At the r2SCAN ΔSCF on r2SCAN+rVV10 geometries level, a Cl atom (bonded to Ta; Cl-Ta 2.30 Å) of intact adsorbed TaCl5 on bare β-Si3N4(0001) (coverage 0.67 per nm²) (remark: not checked against measurements; the surface is metastable, as it has a lower form; partly dissociated, with a bond stretched by over 18%) shows an initial-state contribution to the Cl 2p3/2 core-level shift relative to Cl bonded to Ta in gaseous TaCl5, a mean over 5 such atoms of 0.54 eV. At the r2SCAN ΔSCF on r2SCAN+rVV10 geometries level, a Cl atom (in Cl3Si; bonded to Si, and to La of the surface; one of 3 alike) of reacted SiCl4 (split into Cl3Si (on La and O) and Cl (on La)) on bare (0001)-oriented slab of hexagonal La2O3 (coverage = 0.83/nm2) (remark: not checked against measurements; other products may be lower) shows an initial-state component of the Cl 2p3/2 binding energy shift with respect to Cl bound to Si in gaseous SiCl4 of -0.33 eV.